{"formula": "orthorhombic BaSc2Te4", "sg": "Cccm, no. 66", "xc": "r2SCAN+SOC", "remark": "doubtful: it includes the strain energy of another functional's geometry", "energy of formation [eV/atom]": -1.49}
{"formula": "orthorhombic ordered ZrSe0.5S0.5", "sg": "Imma, no. 74", "xc": "DFT-PBEsol", "bulk modulus [GPa]": 109}